DFT results

* low-density amorphous structure of InGaZnO4 at 5.24 grams per cubic centimetre, Zn atom (bonded to 4 O; 2.83 Å from the defect) at interstitial H (charge -1; as H on metal; nearest metals In at 1.8 Å, In at 1.9 Å, Zn at 2.8 Å, Zn at 3.0 Å and Zn at 3.3 Å): r2SCAN (remark: not checked against measurements; a learned potential made the glass; usually not the lowest form at this charge; includes a lasting rearrangement of the glass; without the cell's charged background, about 0.2 eV higher per unit of positive charge; with the core hole its sign may differ) initial-state zinc 1s core-electron binding energy minus its mean value in the film without defects -0.17 eV, initial-state Zn 1s core-level shift (CLS) from the same atom's binding energy in the pristine structure -0.17 eV